[r²SCAN] orthorhombic ScCoSi₃ (space group Cmmm): rigidity modulus = 79.5 GPa, Young's modulus E = 200 GPa, Poisson coefficient = 0.26, mass per unit volume = 4.15 g/cm3, bulk modulus B = 136 GPa, universal anisotropy index A^U = 0.22
[r²SCAN] monoclinic TiVS₃ (space group P2₁/m): rigidity modulus = 47.1 GPa, Young's modulus E = 115 GPa, Poisson coefficient = 0.22, mass per unit volume = 3.69 g/cm3, bulk modulus B = 67.6 GPa, universal anisotropy index A^U = 0.46